[HSE06-D3(BJ)//r2SCAN+rVV10] alpha-cristobalite SiO₂(101) with 4.9 surface Si-H sites/nm², reaction Si-H* + RuCp2 → Si-Ru(C5H5)* + CpH (RuCp2 = bis(cyclopentadienyl)ruthenium), 1.63 nm² of surface per supercell (remark: not checked against measurements): ΔE_rxn (separated reactants → adsorbed products) = 1.74 eV, reaction energy including product desorption, relative to the separated reactants = 2.40 eV, ΔE_des (gaseous product) = 0.66 eV
[rev-vdW-DF2//r2SCAN+rVV10] chlorinated monoclinic HfO₂(1̄11) surface with 2.3 terminal and 6.9 bridging Cl atoms per nm², reaction Cl* + Hf(NEtMe)4 → NEtMe* + HfCl(NEtMe)3 (Hf(NEtMe)4 = tetrakis(ethylmethylamido)hafnium), 1.31 nm² of surface per supercell (remark: not checked against measurements; includes the strain of a crowded layer): ΔE_rxn (separated reactants → adsorbed products) = -0.68 eV, reaction energy including product desorption, relative to the separated reactants = 0.04 eV, ΔE_des (gaseous product) = 0.72 eV
[rev-vdW-DF2//r2SCAN+rVV10] TiN(111) with θ(O) = 1 at the next N sites and θ(H) = 1/3 on top of the O, reaction Ru(cymene)(chd) → Ru(cymene)* + chd (with further changes of bonds; Ru(cymene)(chd) = (1,3-cyclohexadiene)(p-cymene)ruthenium), 0.93 nm² of surface per supercell (remark: not checked against measurements): energy of the separated products relative to the separated reactants, with surface annealing = 0.68 eV